First-principles data

formula & system & method & remark & removal energy of the most easily removed site found, with surface species providing any ligands [eV] \\
\hline
initially bare amorphous HfO2, after adsorbing 15.1 HF per nm² & removal of one surface atom as H2O(g), 1.20 nm² cell & HSE06//r2SCAN+rVV10 & not checked against measurements; a rebuilt layer, which a real surface needn't reach; an upper bound; one patch of a glass that a learned potential made & 0.66 \\